Calculated properties

corundum (aluminium oxide), rhodium at an interstitial site (Rh_i), charge +2, spin 1/2, about Ci symmetry, nucleus: Al with 6 O at 1.82 to 1.99 Å, 3.73 Å from the atom with the most spin, mean of 2 alike
functional: DD-PBE0 on HSE06 geometries
remark: the isotropic part lacks core polarization
isotropic component of the aluminum-27 hyperfine interaction: 6.19 MHz
²⁷Al dipolar hyperfine coupling b (A_∥ = a_iso + 2b): 1.07 MHz

wurtzite AlN (P63mc), Zr on Al's site, charge -1, spin 1, about C3v symmetry, nucleus: Al with 4 N at 1.86 to 1.93 Å, 2.84 Å from the atom with the most spin, mean of 3 alike
functional: hybrid DFT (HSE06)
remark: the isotropic part lacks core polarization
isotropic component of the aluminum-27 hyperfine interaction: 1.54 MHz
²⁷Al dipolar hyperfine coupling b (A_∥ = a_iso + 2b): 0.76 MHz